Computed values

Within DFT (PBEsol), Ba2ZrTiO6 in P4mm (started as P4mm) (remark: without LO-TO splitting) is found to have a top zone-centre optical mode of 747 1/cm.